Tl₂NaSmCl₆ in #225 by PBEsol (remark: without LO-TO splitting) → ω_max(Γ) 290 cm⁻¹